Simulation summary

At the B3LYP level, NiWO₄ (nickel tungsten oxide) in P2/c, no. 13 (+3% strain applied along the [100] axis) (remark: not the ground state) shows a theoretical electronic band gap of 3.57 eV. Experimentally, unstrained NiWO4 (wolframite, P2/c) has a band gap of 2.97 eV. At the PW91 level, NbAs in I41md (-2% biaxial strain in the (110) plane) shows an elastic strain energy of 17.94 meV per atom and an average in-plane stress (σ_xx + σ_yy)/2 (tensile > 0) of -8.337 GPa. According to WC, Ni4Bi3Sb in P-3m1 (P-3m1 order with 50% unlike pairs) has a density of states within about 0.4 eV of the Fermi energy of 0.600 states/eV per atom. According to r2SCAN, HfTiVN3 in P3m1 has a lattice parameter a of 3.069 Å, a c of 7.326 Å, a density of 8.873 g cm⁻³, an average nearest-neighbor distance of 2.134 Å, a minimum first-shell coordination distance d_min of Hf of 2.179 Å and a longest Hf–X distance (X = first-shell neighbor) of 2.209 Å.